With r²SCAN on HSE06 geometries, we obtain for interstitial Ga complexed with Ca on the Ga site (Ga_i–Ca_Ga) in beta-Ga2O3 (C2/m, #12) (charge +1, spin 1/2, on the Ga site with 6 O at a mean 2.00 Å, about C1 symmetry, nucleus: O with 3 Ga at 1.82 to 1.84 Å, 1.82 Å from the atom with the most spin) (remark: this charge is never the stable one; in a test radical the isotropic part was over 25% off the all-electron value) an isotropic part of the ¹⁷O hyperfine tensor of -83.3 MHz and a ¹⁷O dipolar hyperfine coupling T (A∥ = a_iso + 2T) of -7.78 MHz. With PBEsol on HSE06 geometries, we obtain for Ir on Al's site in alpha-Al2O3 (R-3c) (charge +3, spin 3/2, about C3 symmetry, nucleus: O with 4 Al at 1.83 to 2.03 Å, 3.48 Å from the atom with the most spin, mean of 3 alike) an isotropic part of the ¹⁷O hyperfine tensor of -1.12 MHz, a ¹⁷O dipolar hyperfine coupling T (A∥ = a_iso + 2T) of -1.33 MHz, a ¹⁷O quadrupole coupling constant of 2.34 MHz and an integrated spin magnetization in the atom's Voronoi volume of 0.024 electrons. With DD-PBE0 on HSE06 geometries, we obtain for a vacant O site complexed with Y on the Hf site (VO–YHf) in HfO4Zr (Pc, #7) (polar orthorhombic phase, Hf and Zr in alternate (001) planes, charge 0, spin 1/2, on the O site with 2 Hf and 1 Zr at a mean 2.11 Å, about C1 symmetry, nucleus: O with 1 Hf at 2.00 Å, 1 Zr at 2.12 Å and 1 Y at 2.24 Å, 3.17 Å from the atom with the most spin) an isotropic part of the ¹⁷O hyperfine tensor of -7.97 MHz, a ¹⁷O dipolar hyperfine coupling T (A∥ = a_iso + 2T) of -2.01 MHz, a ¹⁷O quadrupole coupling constant of -1.23 MHz and an integrated spin magnetization in the atom's Voronoi volume of 0.031 electrons. Calculations on an interstitial K atom complexed with Al on the Si site (K_i–Al_Si) in alpha-quartz O2Si (charge +1, spin 1/2, about C1 symmetry, nucleus: O with 2 Si at 1.61 to 1.63 Å, 4.84 Å from the atom with the most spin) with r²SCAN on HSE06 geometries (remark: HSE06, which gave the structure, may spread the hole too far; in a test radical the isotropic part was over 25% off the all-electron value) yield an isotropic part of the ¹⁷O hyperfine tensor of -9.05 MHz and a ¹⁷O dipolar hyperfine coupling T (A∥ = a_iso + 2T) of -3.99 MHz.